When the reaction HfCl4 → HfCl3* + Cl* at a full inhibitor layer of (dimethylamino)dimethyl(octyl)silane (bound by SiMe2(nOct)(NMe2) → SiC11H26N* + CH3*; 1.3 per nm²), less one molecule per cell, on bare W(110) surface (1.48 nm² surface unit cell) is calculated with r²SCAN+rVV10, the reacting Hf-Cl distance at the transition state is 4.00 Å and the reacting Cl-W distance at the transition state is 2.53 Å.